Crystal; Symmetry; Functional; Remark; Result
Y₄TeSe₃; No. 194; r2SCAN meta-GGA; the crystal is unstable; energy released on reaction with solid magnesium 0.04 eV per Mg atom
Sr₃MgO; No. 221; r2SCAN+rVV10; the crystal is unstable; energy released on reaction with solid magnesium 0.29 eV per Mg atom
ScHf₅; No. 189; r2SCAN meta-GGA; -; "energy released on reaction with solid magnesium 0.07 eV per Mg atom; first-stage gravimetric Mg uptake capacity 1.7 %"
La₈Co; No. 225; r2SCAN meta-GGA; the crystal is unstable; energy released on reaction with solid magnesium 0.59 eV per Mg atom
La5Os2O12; C2/m; r2SCAN meta-GGA; the crystal is unstable; energy released on reaction with solid magnesium 6.26 eV per Mg atom
LaTc2Ge2; I4/mmm; r2SCAN meta-GGA; the crystal is unstable; energy released on reaction with solid magnesium 0.80 eV per Mg atom
La6CoPb2; Fm-3m; r2SCAN meta-GGA; the crystal is unstable; energy released on reaction with solid magnesium 0.42 eV per Mg atom
V₃C; No. 63; r2SCAN meta-GGA; -; "energy released on reaction with solid magnesium 0.00 eV per Mg atom; first-stage gravimetric Mg uptake capacity 0.0 %"
Pu₆In₂C; No. 225; r2SCAN meta-GGA; -; "energy released on reaction with solid magnesium 0.00 eV per Mg atom; first-stage gravimetric Mg uptake capacity 0.0 %"
Lu3Pd2In3; P-62m; r2SCAN meta-GGA; the crystal is unstable; energy released on reaction with solid magnesium 0.19 eV per Mg atom
trigonal V₆C₅; -; r2SCAN meta-GGA; -; "energy released on reaction with solid magnesium 0.00 eV per Mg atom; first-stage gravimetric Mg uptake capacity 0.0 %"
PrRu2Si2; I4/mmm; r2SCAN meta-GGA; -; "energy released on reaction with solid magnesium 0.00 eV per Mg atom; first-stage gravimetric Mg uptake capacity 0.0 %"